Calculated properties

## PbGe3STe2Se [Cm]
HISS results
remark: doubtful: it includes the strain energy of another functional's geometry
mixing enthalpy with respect to Cm PbGe3SSe3 and Cm PbGe3STe3: 4.728 meV atom⁻¹